Calculations on hexagonal Ca6PdSb2 (P-62m) with DFT (r2SCAN) yield an a of 8.339 Å and a lattice parameter c of 4.512 Å.
With DFT-PBEsol, we obtain for monoclinic MnAu2Ag6 (C2/m) an a of 12.35 Å, a b of 3.969 Å, a lattice parameter c of 6.384 Å, a calculated density of 12.28 g cm⁻³, a ⟨dNN⟩ of 2.809 Å and a β (conventional cell) of 108.7 deg.
Calculations on Ta4NiP (P4/mcc) with DFT (r2SCAN) yield an a of 6.134 Å, a lattice parameter c of 4.916 Å, a calculated density of 14.61 g cm⁻³, a ⟨dNN⟩ of 2.550 Å and a minimum interatomic distance of 2.458 Å.
Calculations on Co substituting for Zn (6-fold site) in Zn2TiO4 (P4322) (1 in 8) with DFT (r2SCAN) yield an a of 5.996 Å, a lattice parameter c of 8.371 Å, an average nearest-neighbor distance at the 6-coordinate dopant site of 2.095 Å and a relative change in volume per atom of -0.226 %.
With DFT-PBEsol, we obtain for As substituting for S (As_S) (site 1 of 2) in orthorhombic UScS3 (Cmcm) (8.33% As) an a of 3.671 Å, a b of 12.04 Å, a lattice parameter c of 8.961 Å, an average nearest-neighbor distance at the 4-coordinate dopant site of 2.731 Å and a relative change in volume per atom of 0.917 %.
With DFT (r2SCAN), we obtain for Te substituting for Cl (Te_Cl) (18-fold site) in hexagonal Ba7F12Cl2 (P-6) (1 in 4) an a of 10.71 Å, a lattice parameter c of 4.208 Å, an average nearest-neighbor distance at the 18-coordinate dopant site of 3.597 Å and a relative change in volume per atom of 2.393 %.
With DFT (r2SCAN), we obtain for B2 cobalt aluminide (Pm-3m) an a of 2.823 Å. Measurements on CoAl (Pm-3m) find a = 2.86 Å (CsCl type).
With DFT (r2SCAN), we obtain for Sn substituting for Mn (Sn_Mn) in Cu3Au-type MnNi3 (12.5% Sn) an a of 3.567 Å, an average nearest-neighbor distance at the 12-coordinate dopant site of 2.573 Å and a relative change in volume per atom of 1.550 %.